When Pt2SO [#69] is calculated with DFT-r2SCAN, the average distance between O and its 4 nearest neighbours is 2.163 Å.